We ran DFT (r2SCAN) on 99Ru Mössbauer spectroscopy of FeRu3Ga2 (P4/mmm, tetragonal) and found that its mean IS (vs. metallic Ru) is -0.43 mm/s.

We ran DFT (r2SCAN) on 99Ru Mössbauer spectroscopy of La5Ru3 (P-1, triclinic) and found that its mean IS (vs. metallic Ru) is 0.06 mm/s.

When the 99Ru Mössbauer spectrum of HfTa5Ru6 (Cmmm) is calculated with DFT (r2SCAN), the mean IS (vs. metallic Ru) is -0.01 mm/s.

When 99Ru Mössbauer spectroscopy of V2Ru2Ga (Cmcm, orthorhombic) is calculated with DFT (r2SCAN), the mean IS (vs. metallic Ru) is -0.16 mm/s.

When the 99Ru Mössbauer spectrum of YSc4Ru5 (P4/mmm) is calculated with DFT (r2SCAN), the mean IS (vs. metallic Ru) is -0.13 mm/s.

We ran DFT (r2SCAN) on the 99Ru Mössbauer spectrum of VRu (P2/m) and found that its mean IS (vs. metallic Ru) is 0.09 mm/s.

We ran DFT (r2SCAN) on 99Ru Mössbauer spectroscopy of ZrTi5Ru4 (P4/mmm, tetragonal) and found that its mean IS (vs. metallic Ru) is 0.03 mm/s.

When 99Ru Mössbauer spectroscopy of Ta3Ru5B2 (P4/mbm, tetragonal) is calculated with DFT (r2SCAN), the mean IS (vs. metallic Ru) is -0.13 mm/s.

When 99Ru Mössbauer spectroscopy of Cr2Ru3Rh4 (P-1, triclinic) is calculated with DFT (r2SCAN), the mean IS (vs. metallic Ru) is -0.01 mm/s.

When the 99Ru Mössbauer spectrum of Hf5Ru4Ag (P4/mmm) is calculated with DFT (r2SCAN), the mean IS (vs. metallic Ru) is -0.06 mm/s.

When the 99Ru Mössbauer spectrum of V3Cr2Ru3 (Immm) is calculated with DFT (r2SCAN), the mean IS (vs. metallic Ru) is 0.08 mm/s.

We ran DFT (r2SCAN) on 99Ru Mössbauer spectroscopy of Y3NbRu4 (P4/mmm, tetragonal) and found that its mean IS (vs. metallic Ru) is -0.12 mm/s.

When the 99Ru Mössbauer spectrum of TaNb5Ru6 (Immm) is calculated with DFT (r2SCAN), the mean IS (vs. metallic Ru) is 0.03 mm/s.

When 99Ru Mössbauer spectroscopy of Nb5Ru6Pd (Immm, orthorhombic) is calculated with DFT (r2SCAN), the mean IS (vs. metallic Ru) is -0.04 mm/s.

When the 99Ru Mössbauer spectrum of Sm5Ru19P12 (P-62m) is calculated with DFT (r2SCAN), the mean IS (vs. metallic Ru) is -0.40 mm/s.

When 99Ru Mössbauer spectroscopy of Y6Ru5Pt (Immm, orthorhombic) is calculated with DFT (r2SCAN), the mean IS (vs. metallic Ru) is -0.21 mm/s.

We ran DFT (r2SCAN) on 99Ru Mössbauer spectroscopy of V2Ru3Rh3 (Pmmm, orthorhombic) and found that its mean IS (vs. metallic Ru) is 0.04 mm/s.

When the 99Ru Mössbauer spectrum of Sc2ZrRu3Ge3 (Amm2) is calculated with DFT (r2SCAN), the mean IS (vs. metallic Ru) is -0.38 mm/s.

We ran DFT (r2SCAN) on the 99Ru Mössbauer spectrum of Ti4Ru7Ge6 (Im-3m) and found that its mean IS (vs. metallic Ru) is -0.26 mm/s.

We ran DFT (r2SCAN) on the 99Ru Mössbauer spectrum of Sc2NbRu3 (Cmmm) and found that its mean IS (vs. metallic Ru) is -0.05 mm/s.

When 99Ru Mössbauer spectroscopy of Sr2CoRu3Si4 (P-4m2, tetragonal) is calculated with DFT (r2SCAN), the mean IS (vs. metallic Ru) is -0.28 mm/s.

When 99Ru Mössbauer spectroscopy of La4CoRu3Si4 (P-4m2, tetragonal) is calculated with DFT (r2SCAN), the mean IS (vs. metallic Ru) is -0.20 mm/s.

When 99Ru Mössbauer spectroscopy of Sc2NiRu5B2 (P4/mbm, tetragonal) is calculated with DFT (r2SCAN), the mean IS (vs. metallic Ru) is -0.13 mm/s.

We ran DFT (r2SCAN) on 99Ru Mössbauer spectroscopy of Nb3Ru4Sn (Pmma, orthorhombic) and found that its mean IS (vs. metallic Ru) is -0.20 mm/s.

We ran DFT (r2SCAN) on 99Ru Mössbauer spectroscopy of Y2NbRu5Si2 (P4/mbm, tetragonal) and found that its mean IS (vs. metallic Ru) is -0.26 mm/s.